Computed values

We ran DFT (PBEsol) on 6-atom Ag cluster on α-SiO2(101) (cristobalite) with a surface F density of 4.9 nm⁻² (lowest total energy among the structures sampled, no cluster-surface reaction) (remark: the same calculation in r2SCAN+rVV10 missed its lab check; a cluster changed between flat and heaped in this method) and found that its binding energy per atom against isolated adatoms (positive if bound) is 1.62 eV, its energy per atom relative to the bulk metal is 1.42 eV, its binding energy per atom against free atoms (positive if bound) is 1.67 eV, its energy to split into adsorbed clusters of 4 and 2 atoms is 2.35 eV and its energy to split into adsorbed clusters of 3 and 3 atoms is 3.52 eV.

We ran rev-vdW-DF2 on 3-atom Nb nucleus on H-terminated Si(111) (1 H per top Si) (most stable structure found, including reactions with the surface) (remark: the same calculation in r2SCAN+rVV10 missed its lab check; it reacts with the surface, and a lower structure may well be missing) and found that its binding energy per atom against isolated adatoms (positive if bound) is 1.83 eV and its energy per atom relative to the bulk metal is 1.60 eV.

We ran RPBE on Ni_3 on NH-terminated TiN(111), NH filling every site of the next N layer (lowest total energy among the structures sampled, no cluster-surface reaction) (remark: the same calculation in r2SCAN+rVV10 missed its lab check; a cluster reacted with the surface in this method; an idealized termination) and found that its binding energy per atom against isolated adatoms (positive if bound) is 0.43 eV, its energy per atom relative to the bulk metal is 1.39 eV and its binding energy per atom against free atoms (positive if bound) is 2.74 eV.